Calculated properties

Crystal & Space group & System & Method & Remark & Result \\
\hline
CdI2-type MgI$_2$ & - & neutral Mg on the I site (Mg$_{\mathrm{I}}$), supercell of 27 atoms, under iodine-rich conditions & PET-OMat-S+D3(BJ) (machine-learned potential) & - & formation enthalpy 7.8 eV \\
Al1 As2 Ga2 P1 (010) surface & #8 & 7.9 Å thick layer & SCAN & - & E$_{vac}$ − E$_{CBM}$ 4.1 eV \\
kochkarite (PbBi$_4$Te$_7$) & #164 & neutral missing Bi atom (v$_{\mathrm{Bi}}$) (site 2 of 2), 36-atom supercell, referenced to the pure elements & PBE+D3(BJ) & doubtful & formation enthalpy 2.8 eV \\
Cd1 Hg1 S1 Se1 & #156 & - & Stillinger-Weber (force field) & - & arithmetic mean of the Voigt and Reuss shear moduli 28.42 GPa; Young's modulus (Voigt–Reuss–Hill average) 73.17 GPa; c$_{11}$ 96.48 GPa; c$_{12}$ 38.14 GPa; c$_{13}$ 35.96 GPa; c$_{33}$ 103.4 GPa \\
ilmenite NaBiO$_3$ (11$\bar{2}$0) surface & #148 & 8.4 Å thick layer & r²SCAN & - & nearest-neighbor distance averaged over all atoms 2.109 Å; distance between the top and bottom atomic planes of the slab 7.740 Å; minimum interatomic distance 1.961 Å \\
As1 In1 & - & slab cut parallel to the (110) plane, ~13 Å thick, outermost As replaced by N & PBEsol & - & nearest-neighbor distance averaged over all atoms 2.395 Å; thickness between the outermost atoms 9.451 Å; nearest-neighbor distance between a substituted site and the rest of the film 2.119 Å \\
Ga1 In3 N2 Sb2 & #6 & - & PBEsol & - & average distance from N to its 4 nearest neighbors 2.159 Å; average distance from Sb to its 4 nearest neighbors 2.774 Å \\
In3GaAl2Sb6 & P3m1 & - & r²SCAN & - & a 4.498 Å; lattice constant c 22.06 Å \\
Al3 As1 Bi3 In1 (010) surface & #8 & 4.4 Å thick layer & PBEsol & - & E$_{vac}$ − E$_{CBM}$ 3.6 eV \\
Al2O3 & - & (0001) film, about 9 Å thick, with In for the outermost Al & HSE06 & - & computed direct band gap 3.454 eV \\
Ga2AlN3 & P3m1 & Si substituting for Ga (site 2 of 2), 1 in 8 & PBE & - & a 3.179 Å; lattice constant c 7.763 Å; average distance from the dopant site to its 4 nearest neighbors 1.797 Å; relative variation of the volume per atom -0.567 % \\
In2H2ClF3 & Fmmm & - & PBEsol & - & atomic volume 18 Å³/atom \\
As1 Ga1 In1 Sb1 (11$\bar{2}$0) surface & #160 & 6.6 Å thick layer & PBE & - & nearest-neighbor distance averaged over all atoms 2.579 Å; distance between the top and bottom atomic planes of the slab 4.931 Å; minimum interatomic distance 2.451 Å \\
Cd3S2Se & P3m1 & As substituting for S (site 2 of 2), 1 in 8 & r²SCAN & - & energy of substitution 2.4 eV \\
Bi1 Sb1 Sn1 Te4 & #160 & isolated sheet, 1 ML & LDA & - & formation energy -0.1 eV/atom \\
Cu2 Ge1 Se3 (010) surface & #9 & 11.9 Å thick layer & PBEsol+D3(BJ) & doubtful: it includes the strain energy of another functional's geometry & surface energy 0.7 J/m² \\